Within MS-B86bl, ordered MgSe0.5Te0.5 (I-42d) (remark: doubtful: it includes the strain energy of another functional's geometry) is found to have an E_f of -1.09 eV per atom.
Within r2SCAN+rVV10, a two-dimensional crystal of MoCu2Se4 (I-42m) (1 layer) is found to have an E_f of -0.30 eV per atom.
Co3NbTi2 (Imma) was studied in r²SCAN, where its E_f equals -0.22 eV per atom.
Zr4PtAg (P4/mmm) was studied in r²SCAN, where its E_f equals -0.44 eV per atom.
Al6Zn2Fe (P-62m) was studied in PET-OMat-S (machine-learned potential), where its E_f equals -0.12 eV per atom.
ordered Sn0.5Ge0.5 (Pmma) was studied in GGA-PBEsol, where its E_f equals 0.06 eV per atom.
Within HSE06, Sr2OPo (P4/nmm) is found to have an E_f of -2.24 eV per atom.
Within r²SCAN, Ag4Y4Se3STe4 (Cm) is found to have an E_f of -1.28 eV per atom.
Hf2N2Se (Immm) was studied in SevenNet-l3i5 (machine-learned potential), where its E_f equals -1.67 eV per atom.
Sr3BaLiB3N6 (R-3m) was studied in PET-OMAD-S (machine-learned potential), where its E_f equals -1.15 eV per atom.
Ni2PtB (Cmcm) was studied in GGA-PBEsol, where its E_f equals -0.28 eV per atom.
Within HSE06, AlV5 (Cmmm) is found to have an E_f of -0.17 eV per atom.